Computed values

crystal  space group  theory  shear modulus [GPa]  E [GPa]
ScMo3  P4/nmm  PBEsol  81  206
Sc6WO12  R-3  r2SCAN  83  217
Ba7BiCu4Ir4O24  P-4  r2SCAN+U  53  137
Nb2PdS6  C2/m  r2SCAN+rVV10  21  55
Rb2Nb6P3S6  P-62m  r2SCAN  44  113
TiNbMoN3  R3c  r2SCAN  191  480
HfTaN3  Ibca  r2SCAN  125  325
LuAl(BO3)2  R-3  r2SCAN  98  251
PbSn2O4  P42/mbc  r2SCAN  17  46
YMgNi4  F-43m  r2SCAN  63  163
MgPdTeO6  P321  r2SCAN  99  249
AcRhSi3  C2/m  r2SCAN  50  132
SmZr2N3  P-3m1  r2SCAN  150  369
tetragonal InTe  -  r2SCAN+rVV10  16  39
Zn3Re4Si5O6N10  R3m  PBEsol  143  365
Ge5Nb12SiTe24  P-1  r2SCAN+rVV10  25  62
scheelite-type BaMoO4  -  r2SCAN  26  68
BaMgSe2  Pnma  r2SCAN  20  52
Al3AsP2  Cmc21  r2SCAN  48  121
CuAs  P63/mmc  r2SCAN  28  79
Ni3Ga2GeSi3  Cm  r2SCAN  61  161
Hf3Ti2TaPd8  P4/mmm  r2SCAN  38.5  107
InI  Cmcm  r2SCAN+rVV10  11  27
Cd3SiAs2S2  P-4m2  r2SCAN  24  64